Computed values

Formula; System; Functional; Remark; ω_harm [cm^-1]
hydroxylated (101) face of α-cristobalite SiO₂ with 4.9 OH nm⁻² present as single silanols; band of the Ru-C stretch of C bonded to O and Ru (one mode per cell) at the reacting site after the step O-Ru(C5H5)(CO)2* + H2O → O-Ru(OH)(CO)2* + CpH (earlier: RuCpEt(CO)2 binds at O-H and loses Et as C2H6), lateral cell size 1.6 nm²; DFT-PBEsol; "such values missed their lab check in r2SCAN+rVV10; the product may have lower forms"; 589